Computed values

- FeCo4Ni8 (space group C2/m), at 8 GPa: DFT (PBEsol) magnetic moment per atom 1.08 μB/atom
- Rb5RhTeO2 (space group P4/mmm), on the lattice of Rb5RhSeO2: HSE06 hybrid DFT magnetic moment per atom 0.22 μB/atom